First-principles data

1. cubic vanadium nitride (100)/hexagonal molybdenum mononitride (101̄0) junction: r²SCAN+rVV10 minimum interfacial distance 2.00 Å
2. cubic gallium arsenide (110)/pyrochlore gadolinium titanate (110) junction: r²SCAN+rVV10 ideal work of separation (W_sep) 0.262 J/m^2, minimum interfacial distance 1.85 Å, interface dipole potential step ΔV 1.11 eV
3. C2/c LaNbO4(110) on P41212 SiO2(001): r²SCAN+rVV10 minimum interfacial distance 1.60 Å
4. bcc tungsten (110)/cubic iron (110) junction: r²SCAN+rVV10 ideal work of separation (W_sep) 5.63 J/m^2, minimum interfacial distance 2.53 Å, contact potential difference Φ(W) − Φ(Fe) -0.285 eV
5. cubic dysprosium oxide (110)/cubic strontium titanate (110) junction: r²SCAN+rVV10 ideal work of separation (W_sep) 1.37 J/m^2, minimum interfacial distance 2.17 Å, interface dipole potential step ΔV -0.556 eV
6. Cmcm CaTi2O4(001) on Fm-3m HfB12(110): r²SCAN+rVV10 ideal work of separation (W_sep) 2.47 J/m^2, minimum interfacial distance 1.45 Å, contact potential difference Φ(CaTi₂O₄) − Φ(HfB₁₂) -2.37 eV
7. Hf3Si2 on InAs(001): r²SCAN with HSE06 band edges (remark: this method failed a lab check: a barrier's change between two contacts on one III–V crystal; this method failed a lab check: a barrier's change between two nitrides or other such compounds on Si or Ge) n-type Schottky barrier -0.376 eV, p-type Schottky barrier 0.625 eV
8. cubic rubidium hydride (100) grown on cubic silicon (100): r²SCAN+rVV10 with HSE06 band edges VBO (RbH − Si) -0.567 eV, CBO (RbH − Si) 2.22 eV
9. ZnGa₆GeP₈ (#111), (103) slab: DFT-r2SCAN surface formation energy 1.1 J/m^2
10. Hf₂IrZn (#225): DFT-r2SCAN formation energy -0.6 eV/atom
11. Al₀.₅Si₀.₅O₁.₀₇N₀.₄₆/gallium nitride stack: dielectric-dependent PBE0 (remark: a learned potential made the glass) calculated gate dielectric bandgap 6.42 eV
12. C2/m Ta2Te3(20-1) on Fm-3m KBr(100): r²SCAN+rVV10 (remark: this method failed a lab check: work of separation) ideal work of separation (W_sep) 0.211 J/m^2